First-principles data

r²SCAN-L run on CuBi2S3F (P21/m), -1% uniaxial strain along [010] (remark: doubtful: so small a gap may close between the k-points) finished: calculated band gap Eg = 0.1 eV
PET-OMat-S (machine-learned potential) run on tetragonal LaSiBi2 (#123), lattice parameters set to LaGeBi2 values finished: bulk modulus B0 = 50 GPa
r²SCAN run on tetragonal ordered Hf0.5Zr0.5ZnGa2 (#139), under biaxial strain of +0.5% in the (110) plane finished: lattice constant a = 5.736 Å, unit cell dimension c = 7.992 Å, mass per unit volume = 8.580 g/cm^3, ⟨dNN⟩ = 2.841 Å, minimum first-shell coordination distance d_min of Hf = 2.841 Å, maximum distance from Hf to its first-shell neighbors = 2.868 Å
HSE06 run on triclinic CoNi2Al8 (#2), lattice parameters set to CoNi2Sn8 values finished: calculated band gap Eg = 0.0 eV